{"compound": "C_i near the interface of nitrided SiO2 with polar-face 4H-SiC", "system": "5.4 Å into the 4H-SiC from interface 2, the C face, (000-1), of 4H-SiC against nitrided SiO2, bonded to 1 C + 2 Si at charge +2, bonded to 4 Si at charge -2", "method": "HISS", "remark": "one site in one model; the same calculation in HSE06 missed its lab check", "spacing of the (q/q−1) and (q+1/q) charge transition levels, U_eff = ε(q/q−1) − ε(q+1/q), at q = +1 [eV]": 0.78, "spacing of the (q/q−1) and (q+1/q) charge transition levels, U_eff = ε(q/q−1) − ε(q+1/q), at q = 0 [eV]": 1.51}